First-principles data

[PET-OMat-S (machine-learned potential)] Ba₂Bi (100) surface in I4/mmm, 7.8 Å thin film: surface formation energy = 0.32 J/m2
[WC] ZrTi₂Pt₉ in P4/mmm, tantalum substituting for titanium (Ta_Ti), 1/4 substitution (remark: doubtful: it includes the strain energy of another functional's geometry): substitution energy = 1.12 eV